{"compound": "Zn2LiCsCl6", "space_group": "C2/c, #15", "method": "r2SCAN+rVV10 shifted to the HSE06 gap", "static index of refraction (electronic only)": 1.68, "ion-clamped dielectric constant": 2.84, "real refractive index (589 nm)": 1.71, "optical anisotropy Δn in the long-wavelength limit": 0.035, "Δn at 589 nm": 0.037, "constringence": 45}
{"compound": "F", "space_group": "Cmce, #64", "method": "r2SCAN+rVV10", "average QTAIM atomic volume of F [Å^3]": 13.0}